Computed values

chalcopyrite magnesium silicon diphosphide, (110) face by DFT-r2SCAN => surface formation energy 0.90 J/m2
Hf7RhBaO16 (P1, triclinic), (2-12) face by DFT-r2SCAN (remark: may be polar) => surface formation energy 1.06 J/m2